DFT results

formula	space group	method	energy of formation [eV/atom]
ZrHf$_2$CN$_2$	Imm2, orthorhombic	SOGGA	-1.70